First-principles data

Crystal  System  Method  Remark  Thermodynamic energy threshold E_thr at 0 K [eV]
gas-phase ion-pair formation e⁻ + tBuCOOH → CH3C(CH2)(CH3)C(O)OH⁺ (rearranged) + H⁻ + e⁻  parent molecule: pivalic acid  r2SCAN-D4//ωB97X-D3(BJ)  not checked against measurements  10.10
gas-phase DEA reaction GaH(AsH3) + e⁻ → Ga(AsH3)⁻ + H  -  CCSD(T)//ωB97X-D3(BJ)  not checked against measurements  2.43
gas-phase Te(NH2)⁺ production via e⁻ + Te(NH2)2 → Te(NH2)⁺ + NH2 + 2e⁻  -  PBE0-D3(BJ)//ωB97X-D3(BJ)  not checked against measurements; a ground state's spin is unsure  10.36
gas-phase dissociative ionization e⁻ + SiCl2(NHtBu) → SiCl(NHtBu) + Cl⁺ + 2 e⁻  -  PBE0-D3(BJ)//ωB97X-D3(BJ)  not checked against measurements  15.82
gas-phase dissociative electron attachment e⁻ + BMeBr2 → BBr2 + CH3⁻  -  ωB97M-V//ωB97X-D3(BJ)  not checked against measurements  4.52
gas-phase dissociative ionization e⁻ + BiMe → Bi⁺ + CH3 + 2 e⁻  -  PBE0-D3(BJ)//ωB97X-D3(BJ)  not checked against measurements; an atom's spin-orbit lowering may be too small  9.16
gas-phase dissociative ionization e⁻ + AlMe3(PH3) → AlMe2(PH3)⁺ + CH3 + 2 e⁻  -  PBE0-D3(BJ)//ωB97X-D3(BJ)  not checked against measurements  8.67
the gas-phase dissociative electron attachment e⁻ + GeMeCl3 → GeMeCl2 + Cl⁻  -  CCSD(T)//ωB97X-D3(BJ)  not checked against measurements  0.54
gas-phase dissociative electron attachment e⁻ + GeMe2(OMe)2 → GeMe2(OMe)⁻ + OCH3  -  ωB97M-V//ωB97X-D3(BJ)  not checked against measurements  2.44
gas-phase Mo(NH2)⁺ production via e⁻ + Mo(NH2)2 → Mo(NH2)⁺ + NH2 + 2e⁻  -  r2SCAN-D4//ωB97X-D3(BJ)  not checked against measurements  10.26
the gas-phase dissociative electron attachment e⁻ + C2F3I → C2F3⁻ + I  parent molecule: trifluoroiodoethylene  ωB97M-V//ωB97X-D3(BJ)  not checked against measurements  0.45
gas-phase dissociative ionization e⁻ + SnMe(OH) → Sn(OH) + CH3⁺ + 2 e⁻  -  ωB97M-V//ωB97X-D3(BJ)  not checked against measurements  12.20
gas-phase ion-pair formation e⁻ + TaF5(OMe2) → TaF4(OMe2)⁺ + F⁻ + e⁻  -  PBE0-D3(BJ)//ωB97X-D3(BJ)  not checked against measurements  9.16
electron-induced ion-pair dissociation of gaseous MnBr(CO) into CO⁺ and MnBr⁻  -  PBE0-D3(BJ)//ωB97X-D3(BJ)  not checked against measurements  13.44
the gas-phase dissociative ionization e⁻ + TeO2F2 → TeOF2 + O⁺ + 2 e⁻  -  CCSD(T)//ωB97X-D3(BJ)  not checked against measurements  15.51
gas-phase dissociative ionization e⁻ + Ge(OH)(dmamp) → Ge(dmamp)⁺ + OH + 2 e⁻  dmamp: 1-dimethylamino-2-methyl-2-propoxo  r2SCAN-D4//ωB97X-D3(BJ)  not checked against measurements  9.56